DFT results

Formula, Case, Method, Remark, "Energy of the initial state relative to the neutral dangling bond alone, H2 in the gas and a hole at the valence edge of Si0.5Ge0.5 [eV]", "Energy of the final state relative to the neutral dangling bond alone, H2 in the gas and a hole at the valence edge of Si0.5Ge0.5 [eV]"
"trivalent Si (one dangling bond, neighbors Ge, O and Si) near the interface between SiO2 and (001)-oriented Si0.5Ge0.5 epitaxially strained to Si", "0.7 Å into the Si0.5Ge0.5 from interface 2, total charge +1, reaction: among the atoms of Si-H + H on an anion, a step that breaks O-H and forms H-H", HSE06, one path at one site in one model; the H2 is bound to the site; this method missed its lab check, 0.28, 0.43